Simulation summary

We ran HSE06 hybrid DFT on N on O's site in MgO (Fm-3m) (in its lowest form at each charge) (remark: not checked against measurements) and found that its defect relaxation volume in charge state -1 at E_F = E_VBM is 5.0 Å³, its V_rel (q = -1, E_F = CBM) is -5.4 Å³, its formation energy shift per percent of tensile biaxial (001) strain, q = -1, at E_F = E_V is -71 meV/% and its dE_f/dε (uniaxial stress ∥ [110], tensile ε > 0, q = -1, E_F = E_VBM) is -34 meV/%.

When a Ta interstitial defect in Si (most favourable atomic arrangement for each defect charge) is calculated with DD-r²SCAN, the defect relaxation volume in charge state -1 at E_F = E_VBM is 3.9 Å³, the V_rel (q = -1, E_F = CBM) is 6.6 Å³, the formation energy shift per percent of tensile biaxial (001) strain, q = -1, at E_F = E_V is -31 meV/% and the dE_f/dε (uniaxial stress ∥ [110], tensile ε > 0, q = -1, E_F = E_VBM) is -14 meV/%.